Calculated properties

[GGA-PBEsol] Sn2 V1 (P6422): D_calc = 8.383 g/cm3, average nearest-neighbor distance = 2.849 Å, lattice parameter along the a axis = 5.212 Å, c = 7.284 Å, average nearest-neighbor distance at the 10-coordinate V site = 2.945 Å
[r²SCAN] Co1 Hf1 Mn1 Sn1 (F-43m): D_calc = 11.48 g/cm3, average nearest-neighbor distance = 2.683 Å, lattice parameter along the a axis = 6.195 Å, average nearest-neighbor distance at the 8-coordinate Hf site = 2.683 Å
[rev-vdW-DF2] Hf1 Pt2 S8 Ta1 (P2/m): D_calc = 6.954 g/cm3, average nearest-neighbor distance = 2.443 Å, lattice parameter along the a axis = 8.079 Å, unit-cell parameter b = 3.560 Å, c = 8.359 Å, conventional-cell β = 92.18 deg
[GGA-PBEsol] Al2 N4 Sn1 Zn1 (Pm): D_calc = 5.122 g/cm3, average nearest-neighbor distance = 1.922 Å, lattice parameter along the a axis = 5.278 Å, unit-cell parameter b = 3.238 Å, c = 5.579 Å, conventional-cell β = 90.01 deg